[PET-OMat-S+D3(BJ) (machine-learned potential)] Ca3SrSiGe (Pm): bulk modulus = 37 GPa
[MACE-MPA-0 (machine-learned potential)] FeTi3 (Pm-3n): shear modulus (Hill average) = 27.57 GPa, Young's modulus (Hill average) = 77.27 GPa, elastic constant C11 = 171.3 GPa, elastic constant C12 = 109.6 GPa, elastic constant C44 = 25.59 GPa, highest zone-centre vibration of the computed cell = 277.9 cm⁻¹
[PET-OMat-S (machine-learned potential)] Mo3Ti2Si3 (C2/c), titanium-site hafnium (HfTi), 1 in 8: substitution energy = 0.30 eV
[GGA-PBEsol] RuSrGe3 (P6_3/mmc) (remark: doubtful: the average over energy may be far from the value at the Fermi level itself, and can even change the other way): density of states within about 0.4 eV of the Fermi level = 0.388 states/eV per atom